Within r2SCAN+rVV10, octafluorocyclobutane adsorbed on α-cristobalite SiO2(101) with 2.4 OSiMe3 and 2.4 OH per nm² (coverage 0.61 per nm², intact) (remark: distant slab atoms move, so it may depend on the cell's size; one of several forms of this termination) is found to have a shortest nonbonded distance from adsorbate F to surface H of 2.41 Å.